Simulation summary

PBEsol predicts that CoNaCs2F6 (#166) (biaxial ε∥ = -0.5%, (0001) plane) has a magnetic moment per atom of 0.40 μ_B/atom.